| Compound | Space group | System | Functional | Remark | Highest-frequency Γ mode without LO–TO splitting [1/cm] |
|---|---|---|---|---|---|
| HfZnNiAl | P63mc | - | DFT-PBEsol | without LO-TO splitting | 340 |
| SrIrGe₂ | R3̄m, rhombohedral | under biaxial strain of +0.75% in the (0001) plane | DFT (r2SCAN) | without LO-TO splitting | 194 |
| Zr₄NiCu | Cmmm, orthorhombic | at the lattice parameters of Zr₄PdCu | DFT (r2SCAN) | without LO-TO splitting | 205 |
| SrAlF6 | Fm-3m | on the lattice of CaAlF6 | hybrid DFT (HSE06) | without LO-TO splitting | 686 |